Simulation summary

[vdW-DF2] CaIrPtO6 (P312): magnetization M = 0.3 Bohr magnetons per atom
[DFT-HSE06] Mn2FeIn (F-43m) (remark: not the ground state; doubtful): atomic volume = 17 Å3/atom
[PET-OMAD-S (machine-learned potential)] Sn4ZnSe5 (I4): frequency of the lowest Γ-point optical mode (negative values denote imaginary frequencies) = 14.51 cm⁻¹
[DFT-r2SCAN] HgSb2Te2Cl2 (C2/m): theoretical E_g = 0.8 eV